First-principles data

r2SCAN meta-GGA run on reidite (zirconium orthosilicate), Ga_{Si}, on 1 of 10 sublattice sites finished: substitution energy = 5.1 eV
DFT (PBEsol) run on Mg4Au3As (R-3m, No. 166), Ag_{Au} (14-fold site), on 1 of 12 sublattice sites finished: density of states within about 0.4 eV of the Fermi level = 0.279 states/eV per atom
r2SCAN meta-GGA run on Zn2GeSi2O8 (C2/m) finished: energy of formation = -2.2 eV/atom
r2SCAN meta-GGA run on YAlCO (R-3m), neutral Al vacancy, 32-atom cell finished: largest shift of a host atom = 0.294 Å
HSE06 hybrid DFT run on Ca2YAu2AgIn3(0 1 0) surface (Amm2, No. 38), thickness t = 6.8 Å finished: density of states within about 0.2 eV of the Fermi level = 0.602 states/eV per atom
HSE06 hybrid DFT run on cesium nickel tribromide (P6_3/mmc, No. 194), neutral V_{Ni}, 30-site supercell, all Δμ = 0 relative to the elemental phases (remark: doubtful: it includes the strain energy of another functional's geometry) finished: defect formation energy = 5.2 eV
DFT (PBEsol) run on Cs2PbCl2At2 (I4/mmm) finished: computed widest gap near the Fermi level = 2.175 eV, computed gap between filled and empty levels = 2.175 eV
rSCAN run on PbCdSe2(10-10) surface (P6_3mc, No. 186), thickness t = 7.3 Å (remark: doubtful: it includes the strain energy of another functional's geometry) finished: surface energy = 0.2 J/m2
BEEF-vdW run on CoPTe(1 0 0) surface (Pmn2_1, No. 31), thickness t = 9.0 Å (remark: doubtful: it includes the strain energy of another functional's geometry) finished: surface energy = 1.0 J/m2
DFT (PBEsol) run on Sr2CaAu(0 1 0) surface (Pnma, No. 62), thickness t = 5.2 Å finished: surface energy = 0.5 J/m2
SevenNet-l3i5 (machine-learned potential) run on Ru8GeSi7 (P4/mmm) finished: bulk modulus = 268 GPa
SCAN+rVV10 run on Ru5Ir(10-10) surface (P-62m, No. 189), thickness t = 8.1 Å finished: density of states within about 0.2 eV of the Fermi level = 1.361 states/eV per atom
DFT (PBEsol) run on CoSn4(1 0 1) surface (P4/nbm, No. 125), thickness t = 8.3 Å finished: surface energy = 0.8 J/m2
WC run on orthorhombic perovskite sodium iron trifluoride finished: net moment = 0.8 μB/atom
N12 run on WPt2Cu (P4/mmm, No. 123), neutral O_{i}, 32-site supercell, all Δμ = 0 relative to the elemental phases (remark: doubtful: it includes the strain energy of another functional's geometry) finished: defect formation energy = 1.4 eV
HSE06 hybrid DFT run on CsYbI3(0 0 1) surface (Pnma, No. 62), thickness t = 8.3 Å (remark: 4f levels left out) finished: electron affinity = 1.8 eV